{"formula": "bare m-HfO₂(001) surface", "case": "surface Hf atom (bonded to 4 O, and to 2 O of the adsorbate; 0.7 Å below the adsorbate-free surface's top heavy atom) beside reacted hexafluoroacetylacetone (enol) (split into C5HF6O2 (on Hf and O) and H (on O)), coverage 0.95 per nm²", "xc": "r2SCAN ΔSCF on r2SCAN+rVV10 geometries", "remark": "its lab check passed, but had no case like this; the surface is metastable, as it has a lower form; its calibration, in a metal, may not carry over; other products may be lower; less sure for a transition metal in a compound", "binding energy Eb of the hafnium 4f7/2 level with respect to the vacuum level of the surface without adsorbates (calibrated to one measured line) [eV]": 21.85}